Compound	Case	Method	Remark	Result
splitting of chemisorbed CH3NH2 into adsorbed CH2NH2 and a hydrogen adatom on Al-terminated Al3Ti(110)	-	harmonic transition-state theory on rev-vdW-DF2	this method missed its lab check on barriers	log10 of the forward rate constant in s⁻¹ (200 °C) -3.7; log10 of the forward rate constant in s⁻¹ (300 °C) -0.9; log10 of the forward rate constant in s⁻¹ (400 °C) 1.1; log10 of the reaction probability per collision from the gas (300 °C) -8.8
the reaction cyclo[CH(SiH3)CHCHCHCH]* → cyclo[CH(SiH2)CHCHCHCH]* + H* on Si-terminated tetragonal MoSi2(112)	-	harmonic transition-state theory on RPBE//rev-vdW-DF2	-	log10 of the forward rate constant in s⁻¹ (200 °C) -3.1; log10 of the forward rate constant in s⁻¹ (300 °C) -0.6; log10 of the forward rate constant in s⁻¹ (400 °C) 1.2; log10 of the reaction probability per collision from the gas (300 °C) -14.2
SiH2I_ad → SiHI_ad + H_ad on IrSi (011) (Si-terminated, axes b < a < c)	-	harmonic transition-state theory on RPBE//rev-vdW-DF2	-	log10 of the forward rate constant in s⁻¹ (200 °C) 11.2; log10 of the forward rate constant in s⁻¹ (300 °C) 11.6; log10 of the forward rate constant in s⁻¹ (400 °C) 11.8; log10 of the backward rate constant in s⁻¹ (300 °C, per site at unit coverages) 9.5
SiH3SiHSiH3(ads) → SiH3SiH(ads) + SiH3(ads) on NiSi2(111) with Si termination	-	harmonic transition-state theory on RPBE//rev-vdW-DF2	-	log10 of the forward rate constant in s⁻¹ (200 °C) 4.7; log10 of the forward rate constant in s⁻¹ (300 °C) 6.0; log10 of the forward rate constant in s⁻¹ (400 °C) 6.9; log10 of the backward rate constant in s⁻¹ (300 °C, per site at unit coverages) 4.2
reaction Al(C2H5)(Cp)* → Al(C2H5)* + (Cp)* on Al/Rh-terminated RhAl(110)	-	harmonic transition-state theory on RPBE//rev-vdW-DF2	-	log10 of the forward rate constant in s⁻¹ (200 °C) 11.4; log10 of the forward rate constant in s⁻¹ (300 °C) 11.8; log10 of the forward rate constant in s⁻¹ (400 °C) 12.1; log10 of the backward rate constant in s⁻¹ (300 °C, per site at unit coverages) 8.9
the reaction CuI* → Cu* + I* on Cu(111)	-	harmonic transition-state theory on optB88-vdW//rev-vdW-DF2	the same calculation in rev-vdW-DF2 missed its lab check on barriers	log10 of the forward rate constant in s⁻¹ (200 °C) 11.0; log10 of the forward rate constant in s⁻¹ (300 °C) 11.2; log10 of the forward rate constant in s⁻¹ (400 °C) 11.4; log10 of the backward rate constant in s⁻¹ (300 °C, per site at unit coverages) 11.6; log10 of the reaction probability per collision from the gas (300 °C) 0.0
splitting of Al(CH3)Br2* into AlBr2* + CH3* on the mixed aluminum/scandium-terminated Al3Sc(111) surface	-	harmonic transition-state theory on optB88-vdW//rev-vdW-DF2	the same calculation in rev-vdW-DF2 missed its lab check on barriers	log10 of the forward rate constant in s⁻¹ (200 °C) 2.3; log10 of the forward rate constant in s⁻¹ (300 °C) 4.0; log10 of the forward rate constant in s⁻¹ (400 °C) 5.1; log10 of the backward rate constant in s⁻¹ (300 °C, per site at unit coverages) 7.8; log10 of the reaction probability per collision from the gas (300 °C) 0.0
the reaction C2* → 2 C* on Mo(111)	-	harmonic transition-state theory on RPBE//rev-vdW-DF2	-	log10 of the forward rate constant in s⁻¹ (200 °C) -7.4; log10 of the forward rate constant in s⁻¹ (300 °C) -3.8; log10 of the forward rate constant in s⁻¹ (400 °C) -1.3; log10 of the backward rate constant in s⁻¹ (300 °C, per site at unit coverages) 2.6
reaction AlCpCl* → Al(Cp)* + Cl* on Al-terminated Al3Ta(110)	-	harmonic transition-state theory on r2SCAN+rVV10//rev-vdW-DF2	the same calculation in rev-vdW-DF2 missed its lab check on barriers	log10 of the forward rate constant in s⁻¹ (200 °C) 8.0; log10 of the forward rate constant in s⁻¹ (300 °C) 8.8; log10 of the forward rate constant in s⁻¹ (400 °C) 9.3; log10 of the backward rate constant in s⁻¹ (300 °C, per site at unit coverages) 12.8
the reaction WOF4* + B* → WOF3* + BF* on W(110)	-	harmonic transition-state theory on rev-vdW-DF2	this method missed its lab check on barriers	log10 of the forward rate constant in s⁻¹ (200 °C, per site at unit coverages) 5.7; log10 of the forward rate constant in s⁻¹ (300 °C, per site at unit coverages) 7.0; log10 of the forward rate constant in s⁻¹ (400 °C, per site at unit coverages) 8.0; log10 of the backward rate constant in s⁻¹ (300 °C, per site at unit coverages) -3.9
on Ru(0001), the step Ru(cyclo-CCHCHCHCH)(a) → Ru(a) + cyclo-CCHCHCHCH(a)	-	harmonic transition-state theory on r2SCAN+rVV10//rev-vdW-DF2	the same calculation in rev-vdW-DF2 missed its lab check on barriers	log10 of the forward rate constant in s⁻¹ (200 °C) 3.9; log10 of the forward rate constant in s⁻¹ (300 °C) 5.5; log10 of the forward rate constant in s⁻¹ (400 °C) 6.7; log10 of the backward rate constant in s⁻¹ (300 °C, per site at unit coverages) 9.6
the reaction AlH2(acac)* → AlH(acac)* + H* on Al-terminated RuAl(100)	acac: acetylacetonate	harmonic transition-state theory on optB88-vdW//rev-vdW-DF2	the same calculation in rev-vdW-DF2 missed its lab check on barriers	log10 of the forward rate constant in s⁻¹ (200 °C) 7.8; log10 of the forward rate constant in s⁻¹ (300 °C) 8.8; log10 of the forward rate constant in s⁻¹ (400 °C) 9.5; log10 of the backward rate constant in s⁻¹ (300 °C, per site at unit coverages) 9.9; log10 of the reaction probability per collision from the gas (300 °C) 0.0
the reaction AlHF2* → AlHF* + F* on Al/Co-terminated CoAl(110)	-	harmonic transition-state theory on optB88-vdW//rev-vdW-DF2	the same calculation in rev-vdW-DF2 missed its lab check on barriers	log10 of the forward rate constant in s⁻¹ (200 °C) 5.4; log10 of the forward rate constant in s⁻¹ (300 °C) 6.8; log10 of the forward rate constant in s⁻¹ (400 °C) 7.7; log10 of the backward rate constant in s⁻¹ (300 °C, per site at unit coverages) 12.1; log10 of the reaction probability per collision from the gas (300 °C) 0.0
the reaction SiHCl3* → SiHCl2* + Cl* on Si-terminated Mo3Si(110)	-	harmonic transition-state theory on r2SCAN+rVV10//rev-vdW-DF2	the same calculation in rev-vdW-DF2 missed its lab check on barriers; DFT didn't follow the whole path	log10 of the forward rate constant in s⁻¹ (200 °C) 12.0; log10 of the forward rate constant in s⁻¹ (300 °C) 12.0; log10 of the forward rate constant in s⁻¹ (400 °C) 12.0; log10 of the backward rate constant in s⁻¹ (300 °C, per site at unit coverages) 4.4; log10 of the reaction probability per collision from the gas (300 °C) -0.2
surface reaction SiClF2* → SiF2* + Cl* on the Si-terminated MnP-type RhSi(011) surface (axes b < a < c)	-	harmonic transition-state theory on r2SCAN+rVV10//rev-vdW-DF2	the same calculation in rev-vdW-DF2 missed its lab check on barriers; no saddle was found on the path	log10 of the forward rate constant in s⁻¹ (200 °C) 12.9; log10 of the forward rate constant in s⁻¹ (300 °C) 13.0; log10 of the forward rate constant in s⁻¹ (400 °C) 13.1; log10 of the backward rate constant in s⁻¹ (300 °C, per site at unit coverages) 8.9
TiNF2* + H* -> TiNF* + HF* on N/Ti-terminated TiN (100)	-	harmonic transition-state theory on rev-vdW-DF2	this method missed its lab check on barriers; freeing the products takes more than this barrier; a reactant or product has no intact minimum	log10 of the forward rate constant in s⁻¹ (200 °C, per site at unit coverages) -10.3; log10 of the forward rate constant in s⁻¹ (300 °C, per site at unit coverages) -6.1; log10 of the forward rate constant in s⁻¹ (400 °C, per site at unit coverages) -3.2
surface reaction CH3C_ads → CH2C_ads + H_ads on single-crystal Ir(211)	-	harmonic transition-state theory on r2SCAN+rVV10//rev-vdW-DF2	the same calculation in rev-vdW-DF2 missed its lab check on barriers	log10 of the forward rate constant in s⁻¹ (200 °C) 8.3; log10 of the forward rate constant in s⁻¹ (300 °C) 9.0; log10 of the forward rate constant in s⁻¹ (400 °C) 9.5; log10 of the backward rate constant in s⁻¹ (300 °C, per site at unit coverages) 6.0
reaction Rh(acac)(CO)2* → Rh(CH3C(O)CHC(CH2)O)(CO)2* + H* on Rh(111) precovered with 10.2 H per nm²	1.57 nm² cell, acac: acetylacetonate	harmonic transition-state theory on r2SCAN+rVV10//rev-vdW-DF2	the same calculation in rev-vdW-DF2 missed its lab check on clean surfaces' barriers; the slab's lower magnetic state isn't used; may be too fast, as any rise to the separated fragments isn't counted	log10 of the forward rate constant in s⁻¹ (200 °C) 10.1; log10 of the forward rate constant in s⁻¹ (300 °C) 10.5; log10 of the forward rate constant in s⁻¹ (400 °C) 10.8; log10 of the reaction probability per collision from the gas (300 °C, if the layer doesn't block it) 0.0
the reaction MoBr* → Mo* + Br* on Mo/N-terminated β-Mo2N(001)	-	harmonic transition-state theory on RPBE//rev-vdW-DF2	-	log10 of the forward rate constant in s⁻¹ (200 °C) 5.6; log10 of the forward rate constant in s⁻¹ (300 °C) 6.8; log10 of the forward rate constant in s⁻¹ (400 °C) 7.6; log10 of the backward rate constant in s⁻¹ (300 °C, per site at unit coverages) 11.5
reaction CH2NH* → CH2N* + H* on Si-terminated ZrSi2(021) (axes c < a < b)	-	harmonic transition-state theory on RPBE//rev-vdW-DF2	-	log10 of the forward rate constant in s⁻¹ (200 °C) 1.6; log10 of the forward rate constant in s⁻¹ (300 °C) 3.7; log10 of the forward rate constant in s⁻¹ (400 °C) 5.2; log10 of the backward rate constant in s⁻¹ (300 °C, per site at unit coverages) 0.2; log10 of the reaction probability per collision from the gas (300 °C) -4.6
splitting of chemisorbed CH3NH2 into adsorbed CH2NH2 and a hydrogen adatom on Si-terminated CoSi2(111)	-	harmonic transition-state theory on rev-vdW-DF2	this method missed its lab check on barriers	log10 of the forward rate constant in s⁻¹ (200 °C) -2.1; log10 of the forward rate constant in s⁻¹ (300 °C) 0.3; log10 of the forward rate constant in s⁻¹ (400 °C) 2.0; log10 of the backward rate constant in s⁻¹ (300 °C, per site at unit coverages) 5.3; log10 of the reaction probability per collision from the gas (300 °C) -6.8
decomposition of adsorbed Co(CO)3 to adsorbed Co(CO)2 and adsorbed CO on the Co(0001) surface	-	harmonic transition-state theory on optB88-vdW//rev-vdW-DF2	the same calculation in rev-vdW-DF2 missed its lab check on barriers; a ligand is bound by another atom than usual; the program warned about an electronic state	log10 of the forward rate constant in s⁻¹ (200 °C) 10.6; log10 of the forward rate constant in s⁻¹ (300 °C) 10.9; log10 of the forward rate constant in s⁻¹ (400 °C) 11.1
SiH2OC(CH3)(CHC(CH3)(O))(ads) → SiHOC(CH3)(CHC(CH3)(O))(ads) + H(ads) on Ni(111)	-	harmonic transition-state theory on r2SCAN+rVV10//rev-vdW-DF2	the same calculation in rev-vdW-DF2 missed its lab check on barriers	log10 of the forward rate constant in s⁻¹ (200 °C) 13.0; log10 of the forward rate constant in s⁻¹ (300 °C) 13.1; log10 of the forward rate constant in s⁻¹ (400 °C) 13.1; log10 of the backward rate constant in s⁻¹ (300 °C, per site at unit coverages) 9.7
reaction SiH2Cl2* → SiH2Cl* + Cl* on Ni/Si-terminated NiSi(111) precovered with 1.9 acac per nm²	1.54 nm² cell, acac: acetylacetonate	harmonic transition-state theory on rev-vdW-DF2	this method missed its lab check on clean surfaces' barriers	log10 of the forward rate constant in s⁻¹ (200 °C) 10.9; log10 of the forward rate constant in s⁻¹ (300 °C) 11.1; log10 of the forward rate constant in s⁻¹ (400 °C) 11.3; log10 of the backward rate constant in s⁻¹ (300 °C, per site at unit coverages) 2.6; log10 of the reaction probability per collision from the gas (300 °C, if the layer doesn't block it) -1.1